crystal & space group & case & experimental value & functional & remark & result \\
\hline
BaCaSn & Pnma & - & - & the Wannier-Mott model (on r2SCAN's masses and permittivity) & by the Wannier-Mott model & computed exciton binding energy E$_{b}$ accounted for in the optical band gap 0.06 eV \\
ZnAl$_{2}$Se$_{2}$S$_{2}$ & C2 & - & - & Boltzmann equation in the hybrid HSE06 & - & coherence (tunnelling) conductivity normalised to total κ$_{L}$ at 300 K (HSE06 + BTE) 0.52 %; highest-to-lowest directional ratio of lattice thermal conductivity κ$_{l}$ at 300 K obtained by solving the BTE with HSE06 1.34; HSE06 Boltzmann-transport lattice thermal conductivity κ$_{l}$ along the poorest-conducting direction at 300 K 9.08 W/m·K; HSE06-BTE average phonon linewidth normalized by frequency at 300 K 0.88 %; average lattice thermal conductivity at 300 K from the Boltzmann transport equation (HSE06) 10.64 W/m·K; orientation-averaged phonon thermal conductivity at 300 K for a crystallite size of 20 nm, calculated with the HSE06 hybrid functional 2.13 W/m·K \\
In2AlN3 & Cmc21 & - & - & r2SCAN & - & crystallographic density D$_{x}$ 6.08 g/cc; energy relative to the most stable decomposition products 12 meV atom⁻¹; E$_{coh}$ per atom 4.39 eV/atom \\
Dy2Rh12As7 & P-3 & - & - & r2SCAN & - & v$_{F}$ 2.13 10⁵ m/s \\
ullmannite-type BiIrSe & - & - & - & r2SCAN+rVV10 & - & magnetic moment per atom 0.00 μB per atom \\
Y$_{2}$Ge & Cmcm & - & - & r2SCAN+rVV10 & - & compression modulus 64 GPa \\
W$_{3}$Sb$_{2}$O$_{12}$ & P2$_{1}$/c & - & - & HSE06 & - & computed E$_{g}$ (direct) 4.19 eV; computed band gap with SOC 4.13 eV; crystallographic density D$_{x}$ 6.22 g/cc; energy relative to the most stable decomposition products 52 meV atom⁻¹ \\
paraguanajuatite (Bi$_{2}$Se$_{3}$) & - & (0001) slab & - & r2SCAN+D4 & - & surface energy γ 0.13 J m⁻² \\
CaCu2Si2 & I4/mmm & (213) surface & - & PBEsol & - & work function φ 3.93 eV \\
SnSb2O5 & Pnma & - & - & r2SCAN+rVV10 & - & crystallographic density D$_{x}$ 6.02 g/cc; energy relative to the most stable decomposition products 190 meV atom⁻¹; E$_{coh}$ per atom 4.36 eV/atom \\
InSiSe$_{3}$ & R$\bar{3}$ & - & - & vdW-DF-cx & - & volume 24.6 Å³ per atom \\
InAlP$_{2}$ & P$\bar{4}$m2 & - & Al0.5In0.5P (alloy, F-43m): smallest direct gap 2.61 eV (film, 6e+17 carriers per cm³, p-type cladding layer in laser structure, photoreflectance) & DD-RSH-CAM with spin-orbit coupling & - & computed electronic band gap 2.33 eV \\
Cd$_{2}$ZnSe$_{3}$ (010) surface & Imm2 & - & - & r2SCAN & - & surface energy γ 0.37 J m⁻² \\
Cu$_{6}$MnNbSe$_{8}$ & F$\bar{4}$3m & - & - & r2SCAN & - & shear modulus 22 GPa; tensile modulus 55 GPa \\
orthorhombic GdScO$_{3}$ & - & temperature: 300 & - & Boltzmann equation in the hybrid HSE06 & - & HSE06-BTE average phonon linewidth normalized by frequency at 300 K 3.07 %; coherence (tunnelling) conductivity normalised to total κ$_{L}$ at 300 K (HSE06 + BTE) 12.14 % \\
Ag$_{2}$AlBSe$_{4}$ & I$\bar{4}$ & - & - & G0W0@r2SCAN, with spin-orbit coupling where it matters, at 300 K & - & electron DOS effective mass (G0W0) 0.16 mₑ \\
CdZn$_{3}$S$_{4}$ & Pmn2$_{1}$ & - & - & AMSET without the carriers' screening of phonons (r2SCAN's bands fitted to HSE06's, with spin-orbit coupling) & - & ratio of POP to total scattering rate for holes in the pristine crystal at T = 600 K 96 %; AMSET p-type PF_best/PF_worst at 600 K and the optimal doping for the best axis 1.2; AMSET best-axis power factor S²σ at optimal hole doping at 600 K 11.9 μW/(cm K²); σ (p = 10¹⁹ cm⁻³, 600 K, AMSET) 8 S/cm; AMSET-calculated mobility at 600 K for a hole concentration of 10¹⁹ cm⁻³ 5 cm²/Vs \\
Si & - & - & shear modulus 64.5 GPa, Young's modulus 160 GPa (298 K) & r2SCAN & - & shear modulus 69 GPa; tensile modulus 166 GPa \\
Li$_{2}$SiSe$_{3}$ & Cmc2$_{1}$ & - & - & HSE06 & - & computed electronic band gap 3.28 eV \\
half-Heusler NdPdBi & - & - & - & r2SCAN+rVV10 & - & shear modulus 41 GPa; tensile modulus 107 GPa \\
HfMo$_{2}$B$_{2}$ & P4/mbm & - & - & r2SCAN & - & volume 12.2 Å³ per atom \\
ZrTi$_{3}$N$_{4}$ (01$\bar{1}$5) surface & R$\bar{3}$m & - & - & r2SCAN & - & work function φ 2.67 eV \\
Sc$_{2}$O$_{2}$S & P6$_{3}$/mmc & - & - & Boltzmann equation in the hybrid HSE06 & - & coherence (tunnelling) conductivity normalised to total κ$_{L}$ at 300 K (HSE06 + BTE) 1.93 %; highest-to-lowest directional ratio of lattice thermal conductivity κ$_{l}$ at 300 K obtained by solving the BTE with HSE06 1.45; lowest principal lattice thermal conductivity κ$_{lat}$ at T = 300 K with the HSE06 hybrid functional 11.29 W/m·K; HSE06-BTE average phonon linewidth normalized by frequency at 300 K 1.09 %; average lattice thermal conductivity at 300 K from the Boltzmann transport equation (HSE06) 14.69 W/m·K \\
Ca$_{2}$Au$_{7}$Al$_{3}$ & P2/m & - & - & isotropic Eliashberg theory in r2SCAN & - & superconducting transition temperature from isotropic Eliashberg theory 2.5 K \\